Relaxed structures from a DFT study of GeTe (R3m); polar rhombohedral structure, in shear on (0001) along [-12-10]

They can include metastable forms, forms that only their symmetry keeps from distorting, and reference structures, such as a clean host or a free molecule. Many lattices were held, and may come from another functional.

The crystal (1 Ge and 1 Te atoms), relaxed in r2SCAN with its shear strain held at 1.4% and its other strains free:
2
Lattice="0.0354 -2.4184 3.6837 2.1548 1.209 3.6837 -2.0356 1.209 3.6837" pbc="T T T"
Ge 0.023 0 2.565
Te 0.132 0 8.487

The crystal (1 Ge and 1 Te atoms), relaxed in r2SCAN with its shear strain held at 3.5% and its other strains free:
2
Lattice="0.0872 -2.3998 3.6905 2.2506 1.222 3.6905 -1.9511 1.222 3.6905" pbc="T T T"
Ge 0.055 0.004 2.568
Te 0.332 0.04 8.503

The crystal (1 Ge and 1 Te atoms), relaxed in r2SCAN with its shear strain held at 7% and its other strains free:
2
Lattice="0.0703 -2.3535 3.4775 2.5612 1.3259 3.4775 -1.858 1.3259 3.4775" pbc="T T T"
Ge 0.02 -0.018 2.52
Te 0.754 0.316 7.913

The crystal (1 Ge and 1 Te atoms), relaxed in r2SCAN with its shear strain held at 5.25% and its other strains free:
2
Lattice="0.1253 -2.3734 3.6903 2.3375 1.2416 3.6903 -1.8826 1.2416 3.6903" pbc="T T T"
Ge 0.079 0.01 2.569
Te 0.501 0.1 8.502

The crystal (1 Ge and 1 Te atoms), relaxed in r2SCAN with its shear strain held at 4.37% and its other strains free:
2
Lattice="0.1068 -2.3866 3.6892 2.2931 1.232 3.6892 -1.917 1.232 3.6892" pbc="T T T"
Ge 0.068 0.007 2.568
Te 0.415 0.071 8.5

The crystal (1 Ge and 1 Te atoms), relaxed in r2SCAN with its shear strain held at 6.12% and its other strains free:
2
Lattice="0.1359 -2.3434 3.6606 2.3946 1.2708 3.6606 -1.8542 1.2708 3.6606" pbc="T T T"
Ge 0.081 0.014 2.559
Te 0.596 0.184 8.422

The crystal (1 Ge and 1 Te atoms), relaxed in r2SCAN with its shear strain held at 5.68% and its other strains free:
2
Lattice="0.1318 -2.3582 3.6765 2.3644 1.2557 3.6765 -1.8685 1.2557 3.6765" pbc="T T T"
Ge 0.081 0.012 2.564
Te 0.547 0.141 8.465

The crystal (1 Ge and 1 Te atoms), relaxed in PBEsol with its shear strain held at 3.5% and its other strains free:
2
Lattice="0.0486 -2.3786 3.4253 2.2755 1.2417 3.4253 -1.9587 1.2417 3.4253" pbc="T T T"
Ge -0.007 -0.026 2.509
Te 0.372 0.13 7.767

The crystal (1 Ge and 1 Te atoms), relaxed in PBEsol with its shear strain held at 2.45% and its other strains free:
2
Lattice="0.0267 -2.3845 3.4173 2.2303 1.2374 3.4173 -2.0012 1.2374 3.4173" pbc="T T T"
Ge -0.032 -0.03 2.512
Te 0.288 0.12 7.74

The crystal (1 Ge and 1 Te atoms), relaxed in PBEsol with its shear strain held at 2.19% and its other strains free:
2
Lattice="0.0466 -2.3889 3.4752 2.1797 1.215 3.4752 -1.9976 1.215 3.4752" pbc="T T T"
Ge 0.017 -0.003 2.497
Te 0.211 0.045 7.928

The crystal (1 Ge and 1 Te atoms), relaxed in PBEsol with its shear strain held at 1.92% and its other strains free:
2
Lattice="0.0394 -2.3871 3.4678 2.1711 1.218 3.4678 -2.01 1.218 3.4678" pbc="T T T"
Ge 0.007 -0.005 2.497
Te 0.194 0.054 7.906

The crystal (1 Ge and 1 Te atoms), relaxed in PBEsol with its shear strain held at 0.7% and its other strains free:
2
Lattice="0.0156 -2.4035 3.4803 2.1112 1.2029 3.4803 -2.0537 1.2029 3.4803" pbc="T T T"
Ge 0.007 0 2.495
Te 0.066 0.002 7.945

The crystal (1 Ge and 1 Te atoms), relaxed in PBEsol with its shear strain held at 1.4% and its other strains free:
2
Lattice="0.0304 -2.3942 3.477 2.1434 1.2105 3.477 -2.0276 1.2105 3.477" pbc="T T T"
Ge 0.011 -0.002 2.496
Te 0.135 0.029 7.935

The crystal (1 Ge and 1 Te atoms), relaxed in RPBE with its shear strain held at 1.4% and its other strains free:
2
Lattice="0.0396 -2.459 3.7861 2.1903 1.2299 3.7861 -2.071 1.2299 3.7861" pbc="T T T"
Ge 0.023 0 2.625
Te 0.136 0.001 8.733

The crystal (1 Ge and 1 Te atoms), relaxed in RPBE with its shear strain held at 3.5% and its other strains free:
2
Lattice="0.0997 -2.4529 3.7885 2.2835 1.2327 3.7885 -1.986 1.2327 3.7885" pbc="T T T"
Ge 0.058 0.002 2.627
Te 0.339 0.011 8.739

The crystal (1 Ge and 1 Te atoms), relaxed in RPBE with its shear strain held at 10.5% and its other strains free:
2
Lattice="0.1613 -2.3368 3.5865 2.8006 1.3924 3.5865 -1.7701 1.3924 3.5865" pbc="T T T"
Ge 0.094 0.018 2.566
Te 1.098 0.43 8.193

The crystal (1 Ge and 1 Te atoms), relaxed in RPBE with its shear strain held at 8.75% and its other strains free:
2
Lattice="0.116 -2.3609 3.5642 2.7122 1.3762 3.5642 -1.8351 1.3762 3.5642" pbc="T T T"
Ge 0.054 0.005 2.564
Te 0.939 0.387 8.128

The crystal (1 Ge and 1 Te atoms), relaxed in RPBE with its shear strain held at 5.25% and its other strains free:
2
Lattice="0.1447 -2.424 3.7958 2.3683 1.2558 3.7958 -1.9171 1.2558 3.7958" pbc="T T T"
Ge 0.085 0.009 2.63
Te 0.511 0.079 8.757

The crystal (1 Ge and 1 Te atoms), relaxed in RPBE with its shear strain held at 6.12% and its other strains free:
2
Lattice="0.1663 -2.4084 3.7993 2.4116 1.2684 3.7993 -1.8832 1.2684 3.7993" pbc="T T T"
Ge 0.098 0.013 2.632
Te 0.596 0.115 8.766

The crystal (1 Ge and 1 Te atoms), relaxed in RPBE with its shear strain held at 7.88% and its other strains free:
2
Lattice="0.0942 -2.3735 3.5499 2.6703 1.3689 3.5499 -1.8701 1.3689 3.5499" pbc="T T T"
Ge 0.032 -0.003 2.563
Te 0.863 0.367 8.087

The crystal (1 Ge and 1 Te atoms), relaxed in RPBE with its shear strain held at 7.44% and its other strains free:
2
Lattice="0.1962 -2.3861 3.7968 2.4819 1.287 3.7968 -1.8337 1.287 3.7968" pbc="T T T"
Ge 0.117 0.02 2.632
Te 0.728 0.168 8.758

The crystal (1 Ge and 1 Te atoms), relaxed in RPBE with its shear strain held at 7% and its other strains free:
2
Lattice="0.1862 -2.3901 3.7953 2.4586 1.2839 3.7953 -1.8503 1.2839 3.7953" pbc="T T T"
Ge 0.11 0.019 2.631
Te 0.684 0.159 8.755
